GGA-PBE gives Co2 Cu1 Ni2 (space group #160) (remark: doubtful: it includes the strain energy of another functional's geometry) a ΔEf of 0.09 eV atom⁻¹.
GGA-PBEsol predicts that O6 Pb2 Ti1 Zr1 (space group #99) has a ΔEf of -2.48 eV atom⁻¹.